First-principles data

At the HSE06 level, As on the Te site (As_{Te}) in zinc-blende CdTe [F-43m] (remark: not converged with the cell's size; not checked against measurements) shows a ZPL energy for electron capture by the 0 charge state of 1.32 eV, a lattice reorganization energy λ (e⁻ capture, initial q = 0) of 0.19 eV, an average phonon energy ⟨ħω⟩ for electron trapping at a defect of charge 0 of 17 meV, a lower bound on the Huang–Rhys factor S for electron capture in charge state 0 of 11.0, a classical activation energy for non-radiative electron capture by a centre of charge 0 of 1.70 eV and a photoluminescence peak energy for radiative recombination of a conduction-band electron with the defect in charge state 0 of 1.13 eV.